An Al–N defect pair (AlZr–NO) in HfZrO₄ (#7) (polar orthorhombic phase, Hf and Zr in alternate (001) planes, charge +1, spin 1/2, on the O site with 1 Hf and 2 Zr at a mean 2.11 Å, about C1 symmetry, nucleus: O with 1 Al at 1.92 Å and 2 Hf at 2.06 to 2.13 Å, 2.68 Å from the atom with the most spin) was studied in HSE06, where its Fermi contact hyperfine coupling a_iso of ¹⁷O equals -5.07 MHz, its A_dip(¹⁷O) (A∥ = A_iso + 2A_dip) equals -3.09 MHz, its quadrupolar coupling constant χ of oxygen-17 equals 1.91 MHz, its η_EFG equals 0.66, its site spin magnetisation (Voronoi-cell integration) equals 0.017 electrons and its integrated s spin density inside the atomic PAW sphere equals 0.001 electrons.
A Ga–Ge defect pair (GaAl–GeAl) in α-Al₂O₃ (#167) (charge 0, spin 1/2, about C3 symmetry, nucleus: O with 2 Al at 1.84 to 1.85 Å, 1 Ga at 2.05 Å and 1 Ge at 2.12 Å, 2.12 Å from the atom with the most spin, mean of 3 alike) was studied in PBEsol on HSE06 geometries (remark: this charge is never the stable one), where its Fermi contact hyperfine coupling a_iso of ¹⁷O equals -54.4 MHz, its A_dip(¹⁷O) (A∥ = A_iso + 2A_dip) equals -10.3 MHz, its quadrupolar coupling constant χ of oxygen-17 equals 2.20 MHz and its site spin magnetisation (Voronoi-cell integration) equals 0.066 electrons.
Within HSE06, an Al–Ta defect pair (AlHf–TaHf) in monoclinic HfO₂ (#14) (charge -1, spin 1/2, about C1 symmetry, nucleus: O with 1 Ta at 2.02 Å and 2 Hf at 2.09 to 2.12 Å, 2.02 Å from the atom with the most spin) is found to have a Fermi contact hyperfine coupling a_iso of ¹⁷O of 3.89 MHz, an A_dip(¹⁷O) (A∥ = A_iso + 2A_dip) of -3.01 MHz, a quadrupolar coupling constant χ of oxygen-17 of -1.49 MHz, a η_EFG of 0.45, a site spin magnetisation (Voronoi-cell integration) of 0.028 electrons and an integrated s spin density inside the atomic PAW sphere of -0.001 electrons.
Within HSE06, a Ta–H defect pair (Ta_Zr–Hᵢ) in m-ZrO₂ (charge +1, spin 1/2, about C1 symmetry, nucleus: O with 1 Ta at 2.15 Å and 3 Zr at 2.18 to 2.28 Å, 2.15 Å from the atom with the most spin) (remark: this charge is never the stable one) is found to have a Fermi contact hyperfine coupling a_iso of ¹⁷O of -1.02 MHz, an A_dip(¹⁷O) (A∥ = A_iso + 2A_dip) of -3.19 MHz, a quadrupolar coupling constant χ of oxygen-17 of 1.03 MHz, a η_EFG of 0.54, a site spin magnetisation (Voronoi-cell integration) of 0.028 electrons and a Np↑ − Np↓ in the atom's PAW sphere of 0.005 electrons.